1. K6Si2O7 [P21/c, no. 14], neutral interstitial hydrogen, relative to the pure elements, supercell of 30 atoms: WC (remark: doubtful: it includes the strain energy of another functional's geometry) ΔE_f 2.05 eV
2. HfZrTiSe6, In substituting for Ti in a sheet, 1 in 4: PBE E_vac − E_F 5.56 eV
3. CoPtCu [P3m1, no. 156], (11-20) surface plane, slab thickness = 5.3 Å: PBE E_vac − E_F 4.64 eV
4. Ge2SiH, free-standing 2D crystal, outermost H replaced by Cl: WC calculated energy band gap 0.72 eV
5. Al2AsSb [P-4m2, no. 115], substitutional sulfur on the arsenic site, sublattice concentration 1/8: PBE calculated widest band gap in the vicinity of the Fermi level 0.612 eV, calculated HOMO-LUMO energy gap ΔE_HL 0.000 eV
6. Cu4Mn2SiGeS8 [Pm]: r2SCAN E_form -0.67 eV atom⁻¹
7. CsRbO2 [Imm2, no. 44], (100) surface plane, slab thickness = 10.5 Å: r2SCAN average nearest-neighbor distance ⟨d_NN⟩ 2.163 Å, slab thickness d between the centres of the outermost atoms 8.699 Å, shortest interatomic contact 1.500 Å
8. CsRbPdCl6 [F-43m]: PBEsol transverse acoustic velocity v_T in polycrystalline form 1.418 km s⁻¹, Θ_D (elastic) 154.8 K
9. Ga3AlN2P2 [P3m1, no. 156], substitutional carbon on the nitrogen site (next to 3 Al and 1 Ga), sublattice concentration 1/8: MACE-MPA-0 (machine-learned potential) substitution energy 2.20 eV
10. cadmium dichloride (CdCl2) [P-4m2, no. 115], free-standing 2D crystal, 3-layer: PBE+D3 EA 4.57 eV
11. IrAl3 [P63/mmc, no. 194], (11-20) surface plane, slab thickness = 4.3 Å: LDA DOS within ~0.2 eV of E_F 0.371 states/eV per atom
12. SnGe3O4, free-standing 2D crystal: LDA (remark: doubtful: it relaxed to a cell whose proportions differ from the given one's by over 8%) reciprocal of the direction-averaged inverse hole effective mass 1.222 m_0
13. B33 ZrNi, (010) surface plane, slab thickness = 20.0 Å: LDA DOS within ~0.2 eV of E_F 0.873 states/eV per atom
14. Rb3Bi [P63/mmc, no. 194], (0001) surface plane, slab thickness = 11.6 Å: revPBE+D3(BJ) VBM depth below vacuum 2.05 eV
15. Na2Zn2CSe [P4mm, no. 99]: HSE06@PBE calculated energy band gap 1.18 eV
16. In3AsSb2 [P-3m1, no. 164]: PBEsol lattice constant a 4.122 Å, lattice constant c 10.53 Å